First-principles data

Crystal; Symmetry; Case; Functional; Remark; Result
orthorhombic Cd₃V₂O₈ (cadmium orthovanadate); Pmc2₁; (101) surface; r²SCAN; may be polar; surface energy 0.82 J/m2
orthorhombic ordered CdSe₀.₂₅S₀.₇₅; Pmn2₁; -; GLLB-SC; -; computed excess of the least direct gap over the band gap in GLLB-SC 0.00 eV
trigonal FeGa₂F₉; P3̄c1; -; HSEsol; -; formation energy -2.77 eV/atom
WC-type ruthenium monoboride; -; (101̄1) surface; r²SCAN+rVV10; -; surface energy 3.39 J/m2
tetragonal Ta₄CoBe; P4/mcc; (102) surface, without spin polarization; r²SCAN; -; surface energy 3.11 J/m2
Mn2CoB2; P4/mbm; -; r²SCAN+rVV10; -; formation energy -0.42 eV/atom
hexagonal LaGa₂; P6/mmm; -; r²SCAN; -; "surface energy of the lowest termination of the easiest face 0.99 J/m²; work function of the lowest termination of the easiest face 3.63 eV"
Mg2Ga2Se3S2; P-3m1; -; HSE; -; "computed least direct gap 1.55 eV; computed band gap with spin-orbit coupling 1.41 eV"